Computed values

At the DFT (PBEsol) level, bismuth oxide (Bi2O3) [P-3m1, no. 164] shows a GH of 35.65 GPa, an aggregate Young's modulus Y (VRH) of 97.77 GPa, a C11 of 192.2 GPa, a C12 of 122.8 GPa, a C13 of 98.23 GPa and a C33 of 142.3 GPa. As measured, Bi2O3 (β (tetragonal)) has a Young's modulus of 90 GPa (490 nm film on fused quartz, (021) oriented, nanoindentation).
At the WC level, cesium barium strontium antimonide (Cs2BaSrSb2) [Pccm, no. 49] (superlattice, 1/1 stacking) shows a theoretical Eg of 0.9 eV.
At the PET-OMat-S (machine-learned potential) level, barium molybdenum tungsten oxide (Ba2MoWO8) [P2/c, no. 13] (superlattice, 2/2 stacking) shows a compression modulus of 54 GPa.
At the HSE06 hybrid DFT level, Cr4In intermetallic [I4/m, no. 87] (remark: not the ground state; doubtful: it includes the strain energy of another functional's geometry) shows a formation energy from the elements of 1.1 eV per atom.
At the HSE06 hybrid DFT level, strontium calcium iridium oxide (SrCaIr2O6) [Amm2, no. 38] (superlattice, 1/1 stacking) shows a theoretical Eg of 0.0 eV.
At the r2SCAN+D3(BJ) level, Nb3TaTiMo2 intermetallic [R3m, no. 160] (superlattice, 1/1 stacking) shows an average DOS within approximately ±0.4 eV of the Fermi level of 1.019 states/eV per atom.
According to OFR2, Y4PdAuPb2 intermetallic [P-1, no. 2] (superlattice, 2/2 stacking) has an average DOS within approximately ±0.4 eV of the Fermi level of 0.652 states/eV per atom.
According to HSE06 hybrid DFT, lanthanum iron germanide (LaFeGe) [P4/nmm, no. 129] has a formation energy from the elements of -0.1 eV per atom.
According to HSE06 hybrid DFT, yttrium zinc nitride (Y3ZnN) [Pm-3m, no. 221] has an average DOS within approximately ±0.4 eV of the Fermi level of 0.615 states/eV per atom.
According to MS-B86bl, cubic Laves phase Cr2Ti has an average DOS within approximately ±0.4 eV of the Fermi level of 0.635 states/eV per atom.
At the DFT (PBEsol) level, barium zirconium niobium oxide (Ba2ZrNbO6) [P4/mmm, no. 123] (superlattice, 1/1 stacking) shows an average volume per atom of 14 Å³ per atom.
According to vdW-DF-cx, Nb2Ta2AlGa intermetallic [P-6m2, no. 187] (superlattice, 1/1 stacking) (remark: doubtful: it includes the strain energy of another functional's geometry) has a formation energy from the elements of -0.2 eV per atom.
At the DFT (PBEsol) level, Ta2Co intermetallic [I4/mcm, no. 140] shows an average DOS within approximately ±0.4 eV of the Fermi level of 0.913 states/eV per atom.
At the DFT (PBEsol) level, TiCoCu intermetallic [Cmcm, no. 63] shows an average DOS within approximately ±0.4 eV of the Fermi level of 0.499 states/eV per atom.
According to PET-OMat-S (machine-learned potential), Be4IrAl [F-43m] has a formation energy from the elements of -0.6 eV per atom.
According to MS2, lead cadmium tin sulfide (Pb2CdSnS4) [P2/m, no. 10] (remark: doubtful: it includes the strain energy of another functional's geometry) has a formation energy from the elements of -0.5 eV per atom.
At the PET-OMat-S (machine-learned potential) level, manganese aluminum boride (MnAlB) [C2/m, no. 12] shows a formation energy from the elements of -0.3 eV per atom.
According to DFT (PBEsol), scandium zinc nitride (Sc3ZnN) [Pm-3m, no. 221] has a ν_VRH of 0.209, a polycrystalline longitudinal elastic wave velocity vl of 7.188 km/s, a S-wave velocity of the polycrystalline material of 4.359 km/s and a Debye temperature ΘD from the average sound velocity of 563.4 K.
According to OFR2, AgCuTh2P2O2 [P-4m2, no. 115] has a theoretical Eg of 0.0 eV.
At the HSE06 hybrid DFT level, Cs2Au2TeSe [Amm2] (1 + 1 superlattice) shows a theoretical Eg of 2.5 eV.
According to MACE-MPA-0 (machine-learned potential), MoWIr2Co4 intermetallic [Cm, no. 8] (superlattice, 2/2 stacking) has a formation energy from the elements of -0.1 eV per atom.
At the r2SCAN meta-GGA level, Mn2Ir5Rh5 intermetallic [Pmma, no. 51] (superlattice, 2/2 stacking) shows an average DOS within approximately ±0.4 eV of the Fermi level of 0.939 states/eV per atom, a spin polarization near the Fermi level of 27.58 % and a maximum local spin moment of 3.428 μ_B.
At the HSE06 hybrid DFT level, yttrium germanide (YGe3) [Cmcm, no. 63] shows an average DOS within approximately ±0.4 eV of the Fermi level of 0.270 states/eV per atom.
According to r2SCAN meta-GGA, chalcopyrite CuBS2 has an average volume per atom of 14 Å³ per atom.